Task: estimate the CCSD(T)//ωB97X-D3(BJ) result for gaseous Sb(SiMe3) (name: (trimethylsilyl)antimony) (remark: not checked against measurements).
Answer: VIE 7.96 eV, ionization energy (adiabatic, cation rearranged) 7.77 eV, vertical EA 1.37 eV, EA_adiab 1.51 eV and vertical detachment energy (VDE) of the anion 1.61 eV

Task: estimate the ωB97M-V//ωB97X-D3(BJ) result for gaseous SeCl(NH2) (name: amidochloroselenium) (remark: not checked against measurements).
Answer: VIE 9.12 eV, adiabatic IE 8.70 eV and adiabatic electron affinity (anion is a weakly bound complex of fragments) 1.76 eV

Q: What does B2GP-PLYP-D3(BJ)//ωB97X-D3(BJ) give for gaseous Hf(OMe)4(NHMe2) (name: (dimethylamine)tetramethoxohafnium) (remark: not checked against measurements)?
A: The VIE is 9.07 eV.

Task: estimate the CCSD(T)//ωB97X-D3(BJ) result for gaseous ReS3 (name: rhenium trisulfide) (remark: not checked against measurements).
Answer: VIE 9.40 eV, adiabatic IE 9.00 eV, vertical EA 3.21 eV, EA_adiab 3.43 eV and vertical detachment energy (VDE) of the anion 3.45 eV

Task: estimate the PBE0-D3(BJ)//ωB97X-D3(BJ) result for gaseous YBr2(NH2) (name: amidodibromoyttrium) (remark: not checked against measurements).
Answer: VIE 9.61 eV, adiabatic IE 8.88 eV, vertical EA 1.00 eV, EA_adiab 1.12 eV and vertical detachment energy (VDE) of the anion 1.28 eV

Q: What does CCSD(T)//ωB97X-D3(BJ) give for gaseous Si(OH)3(OEt) (name: ethoxytrihydroxysilane) (remark: not checked against measurements)?
A: The VIE is 10.86 eV and the adiabatic IE is 9.87 eV.

Q: What does CCSD(T)//ωB97X-D3(BJ) give for gaseous tBuNH2 (name: tert-butylamine)?
A: The VIE is 9.37 eV and the adiabatic IE is 8.63 eV.

Task: estimate the B2GP-PLYP-D3(BJ)//ωB97X-D3(BJ) result for gaseous SnF (name: tin monofluoride) (remark: not checked against measurements).
Answer: VIE 7.27 eV, adiabatic IE 7.21 eV, vertical EA 0.97 eV, EA_adiab 1.05 eV and vertical detachment energy (VDE) of the anion 1.10 eV

Q: What does B2GP-PLYP-D3(BJ)//ωB97X-D3(BJ) give for gaseous Ir(allyl) (name: (allyl)iridium) (remark: not checked against measurements)?
A: The VIE is 7.15 eV, the adiabatic IE is 7.11 eV, the vertical EA is 0.67 eV, the EA_adiab is 0.73 eV and the vertical detachment energy (VDE) of the anion is 0.71 eV.

Task: estimate the B2GP-PLYP-D3(BJ)//ωB97X-D3(BJ) result for gaseous Ru(NMe2)2 (name: bis(dimethylamido)ruthenium) (remark: not checked against measurements).
Answer: VIE 6.38 eV

Task: estimate the B2GP-PLYP-D3(BJ)//ωB97X-D3(BJ) result for gaseous TaI2 (name: tantalum diiodide) (remark: not checked against measurements; a ground state's spin is unsure).
Answer: VIE 7.40 eV, adiabatic IE 7.20 eV and EA_adiab 1.84 eV

Q: What does ωB97M-V//ωB97X-D3(BJ) give for gaseous SiHFBr (name: bromofluorosilyl radical) (remark: not checked against measurements)?
A: The VIE is 8.96 eV, the vertical EA is 1.45 eV, the EA_adiab is 2.30 eV and the vertical detachment energy (VDE) of the anion is 2.94 eV.